## ordered LiTa0.5Nb0.5O3 in #5
DFT-HSE06 results
theoretical band gap: 5.34 eV

## PbGa2GeTe2 in C2/m
r²SCAN+D3(BJ) results
lattice constant a: 23.89 Å
cell parameter along the b axis: 4.228 Å
lattice parameter c: 7.335 Å
mass density: 6.074 g cm⁻³
mean nearest-neighbour (NN) spacing: 2.593 Å
conventional-cell β: 95.55 deg

## Fe4Si3Ge in R3, neutral Si-on-Fe antisite (next to 6 Fe, 1 Ge and 6 Si), 32-atom cell
DFT-PBEsol results
net spin magnetisation per cell: 2 μ_B
max. atomic spin moment ms: 0.389 μ_B

## Ni2CuSn in Cmcm, (001) surface, 4.3 Å film
DFT (LDA) results
remark: doubtful: it includes the strain energy of another functional's geometry
surface energy: 1.56 J/m^2

## Al2CS(11-20) slab in #156, 5.2 Å slab
PET-MAD-S 1.6+D3(BJ) (machine-learned potential) results
surface energy: 1.52 J/m^2

## Al2AsBi in #160
DFT-PBEsol results
average volume per atom: 27.2 Å^3/atom

## t-LaVO4, point defect Zr_V, substituted fraction x = 1/6
DFT (LDA) results
remark: doubtful: it includes the strain energy of another functional's geometry
ΔE_sub: 1.53 eV

## Cd6TeS3Se2 in Cm, neutral Se vacancy (site 1 of 2), 36-atom cell, from the pure elements
r²SCAN+D3(BJ)-ATM results
remark: doubtful: it includes the strain energy of another functional's geometry
defect formation enthalpy ΔHf: 2.80 eV

## ordered ZnS0.2Se0.8(100) slab in #119, 7.9 Å slab
DFT-PBEsol results
mean nearest-neighbour (NN) spacing: 2.361 Å
separation of the film's two opposite outermost atomic planes: 6.489 Å
shortest nearest-neighbor distance: 2.272 Å

## CdHgS2 in R3m, (11-20) surface, 6.3 Å film
DFT-HSE06 results
theoretical Eg (direct): 2.167 eV

## aluminum gallium nitride (Al2GaN3) in #139, point defect C_N (next to 2 Al and 4 Ga), substituted fraction x = 1/15
DFT-PBEsol results
lattice constant a: 2.904 Å
lattice parameter c: 12.45 Å
average distance from the dopant site to its 6 nearest neighbors: 2.059 Å
relative change in mean atomic volume: 0.945 %

## GdN in Fm-3m, (001) surface, 5.0 Å film
SevenNet-l3i5 (machine-learned potential) results
surface energy: 0.66 J/m^2